DFT results

Ca5Pd2Pt [I4/mcm]
functional: r²SCAN
4d orbital population per Pd atom (occupied states): 9.7
centroid of the occupied Pd 4d PDOS (EF = 0): -3.05 eV
5d orbital population per Pt atom (occupied states): 9.5
centroid of the occupied Pt 5d PDOS (EF = 0): -2.75 eV

K2OsO2Br4 [I4/mmm]
functional: r²SCAN+rVV10
4p orbital population per Br atom (occupied states): 5.4
bromine 4p band centre (filled states only, valence band top at zero): -1.94 eV

C8H8Br2CoN4 [I4122]
functional: r²SCAN+rVV10
3d orbital population per Co atom (occupied states): 7.3
cobalt 3d band centre (filled states only, valence band top at zero): -1.88 eV
2p orbital population per C atom (occupied states): 2.4
carbon 2p band centre (filled states only, valence band top at zero): -5.79 eV
2p orbital population per N atom (occupied states): 3.2
nitrogen 2p band centre (filled states only, valence band top at zero): -4.98 eV

Ni12SnB5 [Immm]
functional: r²SCAN
2p orbital population per B atom (occupied states): 2.7
centroid of the occupied B 2p PDOS (EF = 0): -5.33 eV

C18H16CuNa2O16 [P-1]
functional: r²SCAN+rVV10
2p orbital population per O atom (occupied states): 4.8
oxygen 2p band centre (filled states only, valence band top at zero): -3.94 eV

C12H19NO7 [P21]
functional: r²SCAN+rVV10
2p orbital population per N atom (occupied states): 3.8
nitrogen 2p band centre (filled states only, valence band top at zero): -5.45 eV

Zr2Ni2Sn [Cmmm]
functional: r²SCAN
4d orbital population per Zr atom (occupied states): 3.1
centroid of the occupied Zr 4d PDOS (EF = 0): -2.35 eV
3d orbital population per Ni atom (occupied states): 8.8
centroid of the occupied Ni 3d PDOS (EF = 0): -2.33 eV
5s orbital population per Sn atom (occupied states): 1.4
centroid of the occupied Sn 5s PDOS (EF = 0): -7.95 eV

La2Pt4Ge3Bi [P-4m2]
functional: r²SCAN
6p orbital population per Bi atom (occupied states): 3.1
centroid of the occupied Bi 6p PDOS (EF = 0): -4.06 eV

La4CoAu [C2/c]
functional: r²SCAN
5d orbital population per Au atom (occupied states): 9.5
centroid of the occupied Au 5d PDOS (EF = 0): -5.13 eV

C22H16N2O8 [P-1]
functional: r²SCAN+rVV10
2p orbital population per C atom (occupied states): 2.6
carbon 2p band centre (filled states only, valence band top at zero): -4.80 eV
1s orbital population per H atom (occupied states): 0.6
hydrogen 1s band centre (filled states only, valence band top at zero): -6.06 eV
2p orbital population per O atom (occupied states): 4.7
oxygen 2p band centre (filled states only, valence band top at zero): -2.85 eV

SrVSbO6 [P-31c]
functional: r²SCAN
2p orbital population per O atom (occupied states): 5.0
oxygen 2p band centre (filled states only, valence band top at zero): -1.80 eV

C8H12Cl2N4Zn [P-1]
functional: r²SCAN+rVV10
1s orbital population per H atom (occupied states): 0.7
hydrogen 1s band centre (filled states only, valence band top at zero): -5.50 eV
3p orbital population per Cl atom (occupied states): 5.7
chlorine 3p band centre (filled states only, valence band top at zero): -1.12 eV

Cs3NaCa2F9 [P-3m1]
functional: r²SCAN
5p orbital population per Cs atom (occupied states): 5.9
centroid of the occupied Cs 5p PDOS (EF = 0): -4.30 eV
2p orbital population per F atom (occupied states): 5.7
centroid of the occupied F 2p PDOS (EF = 0): -0.69 eV

YCu2In [Pmma]
functional: r²SCAN
4d orbital population per Y atom (occupied states): 2.2
centroid of the occupied Y 4d PDOS (EF = 0): -2.27 eV
3d orbital population per Cu atom (occupied states): 9.7
centroid of the occupied Cu 3d PDOS (EF = 0): -3.16 eV
5s orbital population per In atom (occupied states): 1.2
centroid of the occupied In 5s PDOS (EF = 0): -6.04 eV

NiAuZn2 [I4/mmm]
functional: r²SCAN
3d orbital population per Ni atom (occupied states): 9.1
centroid of the occupied Ni 3d PDOS (EF = 0): -1.66 eV
5d orbital population per Au atom (occupied states): 9.7
centroid of the occupied Au 5d PDOS (EF = 0): -5.68 eV
3d orbital population per Zn atom (occupied states): 10
centroid of the occupied Zn 3d PDOS (EF = 0): -7.88 eV

K5AgP2 [P63/mmc]
functional: r²SCAN+rVV10
3p orbital population per K atom (occupied states): 6.0
potassium 3p band centre (filled states only, valence band top at zero): -14.81 eV
4d orbital population per Ag atom (occupied states): 9.8
silver 4d band centre (filled states only, valence band top at zero): -4.28 eV
3p orbital population per P atom (occupied states): 4.7
phosphorus 3p band centre (filled states only, valence band top at zero): -0.84 eV

Fe4GaAl3 [Pmmm]
functional: r²SCAN
3d orbital population per Fe atom (occupied states): 6.8
centroid of the occupied Fe 3d PDOS (EF = 0): -2.83 eV
4s orbital population per Ga atom (occupied states): 1.1
centroid of the occupied Ga 4s PDOS (EF = 0): -7.90 eV
4p orbital population per Ga atom (occupied states): 2.6
centroid of the occupied Ga 4p PDOS (EF = 0): -4.37 eV

Lu(NH3)Br3 [P-1]
functional: r²SCAN+rVV10
5d orbital population per Lu atom (occupied states): 1.4
lutetium 5d band centre (filled states only, valence band top at zero): -1.92 eV
4f orbital population per Lu atom (occupied states): 14
lutetium 4f band centre (filled states only, valence band top at zero): -3.31 eV
2p orbital population per N atom (occupied states): 4.3
nitrogen 2p band centre (filled states only, valence band top at zero): -5.04 eV

Ca2PdSi3 [P6/mmm]
functional: r²SCAN
4d orbital population per Pd atom (occupied states): 9.5
centroid of the occupied Pd 4d PDOS (EF = 0): -3.41 eV
3p orbital population per Si atom (occupied states): 3.3
centroid of the occupied Si 3p PDOS (EF = 0): -2.91 eV

CrFe3 [Pm-3n]
functional: r²SCAN
3d orbital population per Cr atom (occupied states): 5.2
centroid of the occupied Cr 3d PDOS (EF = 0): -2.64 eV
3d orbital population per Fe atom (occupied states): 6.7
centroid of the occupied Fe 3d PDOS (EF = 0): -2.96 eV

NaCaTlPb [F-43m]
functional: r²SCAN
6p orbital population per Pb atom (occupied states): 3.3
centroid of the occupied Pb 6p PDOS (EF = 0): -1.40 eV

LiIO4 (lithium periodate) [P21/c]
functional: r²SCAN
5p orbital population per I atom (occupied states): 1.6
iodine 5p band centre (filled states only, valence band top at zero): -4.76 eV
2p orbital population per O atom (occupied states): 4.9
oxygen 2p band centre (filled states only, valence band top at zero): -1.64 eV

WMo2Te6 [P-6m2]
functional: r²SCAN+rVV10
5d orbital population per W atom (occupied states): 5.2
tungsten 5d band centre (filled states only, valence band top at zero): -2.40 eV
4d orbital population per Mo atom (occupied states): 5.4
molybdenum 4d band centre (filled states only, valence band top at zero): -2.32 eV
5s orbital population per Te atom (occupied states): 1.8
tellurium 5s band centre (filled states only, valence band top at zero): -11.35 eV

AgGa5Al4 [C2/m]
functional: r²SCAN
3p orbital population per Al atom (occupied states): 2.0
centroid of the occupied Al 3p PDOS (EF = 0): -4.45 eV